Computed values

| crystal | space group | functional | polycrystalline shear wave velocity [km/s] | Debye temperature derived from elastic moduli [K] |
|---|---|---|---|---|
| BaSr2O3 | C2/c | rigid-ion Morse (force field) | 2.576 | 324.3 |
| cubic Rb2LiInH6 | Fm-3m | PBEsol | 2.453 | 335.3 |